First-principles data

We ran rev-vdW-DF2 with HSE06 band edges on the Ti_i defect in cristobalite-like GeSe2 (#122) (Δμi = 0 for all elements, relative to the elemental phases) (remark: a lower state may be missing; not checked against measurements) and found that its defect formation energy at mid-gap is -0.42 eV and its stable charge state q at midgap EF is -1 e. When the Ca_In defect in cubic InAl3As4 (#215) (ordered compound, μi set to the pure elements) is calculated with DFT-HSE06 (remark: not checked against measurements), the defect formation energy at mid-gap is -0.08 eV, the stable charge state q at midgap EF is -1 e and the defect formation energy of the -1 charge state for EF at the valence band edge is 1.00 eV. We ran rev-vdW-DF2 with HSE06 band edges on Y on La's site in rhombohedral LaAlO3 (R-3c) (with the pure elements as reservoirs) (remark: not checked against measurements) and found that its defect formation energy at mid-gap is 0.26 eV and its stable charge state q at midgap EF is 0.00 e. We ran rev-vdW-DF2 with HSE06 band edges on the Na_i defect in orthorhombic perovskite PbZrO3 (#55) (Δμi = 0 for all elements, relative to the elemental phases) (remark: a lower state may be missing; not checked against measurements) and found that its defect formation energy at mid-gap is 0.28 eV and its stable charge state q at midgap EF is 1 e. When Sn on Cd's site in zinc-blende CdTe (F-43m) (with the pure elements as reservoirs) is calculated with rev-vdW-DF2 with HSE06 band edges (remark: not checked against measurements), the defect formation energy at mid-gap is 1.14 eV and the stable charge state q at midgap EF is 1 e. We ran r²SCAN+rVV10 with HSE06 band edges on the Cd_Sb defect in monoclinic BiSbTe3 (#10) (ordered compound, μi set to the pure elements) (remark: an unsure finite-size correction; not checked against measurements) and found that its defect formation energy at mid-gap is -0.58 eV and its stable charge state q at midgap EF is -1 e. We ran DFT-HSE06 on the Ba_Ga defect in luzonite Ga3AlAs4 (ordered compound, μi set to the pure elements) (remark: not checked against measurements) and found that its defect formation energy at mid-gap is 1.68 eV, its stable charge state q at midgap EF is -1 e, its defect formation energy of the +1 charge state for EF at the valence band edge is 1.63 eV, its defect formation energy of the 0 charge state for EF at the valence band edge is 1.85 eV and its defect formation energy of the -1 charge state for EF at the valence band edge is 2.51 eV. When the Ce_Sr defect in cubic SrTiO3 (#221) (Δμi = 0 for all elements, relative to the elemental phases) is calculated with r²SCAN with HSE06 band edges (remark: not checked against measurements), the defect formation energy at mid-gap is -2.66 eV and the stable charge state q at midgap EF is 2 e. We ran DFT-HSE06 on the Cr_i defect in monoclinic As2Se3 (#14) (Δμi = 0 for all elements, relative to the elemental phases) (remark: a lower state may be missing; a hybrid suits this metal reservoir poorly; not checked against measurements) and found that its defect formation energy at mid-gap is -0.27 eV, its stable charge state q at midgap EF is 2 e, its defect formation energy of the +2 charge state for EF at the valence band edge is -2.30 eV, its defect formation energy of the +1 charge state for EF at the valence band edge is -1.03 eV and its defect formation energy of the -2 charge state for EF at the valence band edge is 3.59 eV. We ran DFT-HSE06 on the Ge_S defect in cubic Zn4SeS3 (#215) (ordered compound, μi set to the pure elements) (remark: not checked against measurements) and found that its defect formation energy at mid-gap is 4.43 eV, its stable charge state q at midgap EF is 0.00 e, its defect formation energy of the +4 charge state for EF at the valence band edge is 1.83 eV, its defect formation energy of the +1 charge state for EF at the valence band edge is 3.54 eV, its defect formation energy of the 0 charge state for EF at the valence band edge is 4.43 eV and its defect formation energy of the -1 charge state for EF at the valence band edge is 6.31 eV. When the Ir_Ba defect in rhombohedral BaTiO3 (Δμi = 0 for all elements, relative to the elemental phases) is calculated with DFT-HSE06 (remark: a hybrid suits this metal reservoir poorly; not checked against measurements), the defect formation energy at mid-gap is 7.81 eV, the stable charge state q at midgap EF is 1 e, the defect formation energy of the +5 charge state for EF at the valence band edge is 1.48 eV, the defect formation energy of the +4 charge state for EF at the valence band edge is 2.09 eV, the defect formation energy of the +3 charge state for EF at the valence band edge is 3.23 eV and the defect formation energy of the +2 charge state for EF at the valence band edge is 4.46 eV. We ran r²SCAN with HSE06 band edges on the Ar_i defect in cubic Ga7AlAs8 (#216) (ordered compound, μi set to the pure elements) (remark: a lower state may be missing; not checked against measurements) and found that its defect formation energy at mid-gap is 4.74 eV and its stable charge state q at midgap EF is 0.00 e.